With r2SCAN ΔSCF on r2SCAN+rVV10 geometries, we obtain for a P atom (bonded to 3 Ru of the surface) of reacted PCl3 (split into P (on Ru) and 3 × Cl (on Ru)) on Ru(0001) (clean surface) (0.99 nm⁻² coverage) (remark: not checked against measurements; other products may be lower) a core-level P 2p3/2 binding-energy shift (relative to P bonded to 3 Cl in gaseous PCl3, after adding the adsorbate-free surface's work function) of -6.64 eV, an initial-state part of the P 2p3/2 shift (relative to P bonded to 3 Cl in gaseous PCl3, after adding the adsorbate-free surface's work function) of -2.75 eV and a final-state (screening) part of the P 2p3/2 shift (relative to P bonded to 3 Cl in gaseous PCl3, after adding the adsorbate-free surface's work function) of -3.89 eV.